Calculated properties

α-cristobalite SiO₂(101) with a single-silanol density of 4.9 nm⁻², band of the torsion of OH bonded to Hf (one mode per cell) at the reacting site after the step Hf-O-H* + TiCl4 → Hf-O-TiCl3* + HCl (earlier: HfCl4 binds at O-H and loses Cl as HCl, then H2O replaces the grafted group's Cl with OH, releasing HCl (three times)), 1.6 nm² per periodic cell by DFT-PBEsol (remark: not checked against measurements; the product may have lower forms; less sure, as it couples to atoms that were held) → infrared intensity I_⊥ (per cell, field perpendicular to the surface plane) 11 km/mol
(0001) surface of β-Si₃N₄ bearing 6.0 NH₂ and 6.0 NH per square nanometer, band of the C-C stretch of CH3 bonded to C (mixed with the rock of CH3 bonded to C; bend of CH bonded to two C and Ru; one mode per cell) at the reacting site after the step N-H* + Ru(EtCp)(dmpd) → N-Ru(EtCp)* + Hdmpd (dmpd = 2,4-dimethylpentadienyl), 1.5 nm² per periodic cell by rev-vdW-DF2 (remark: not checked against measurements; the product may have lower forms) → infrared intensity I_⊥ (per cell, field perpendicular to the surface plane) 0.4 km/mol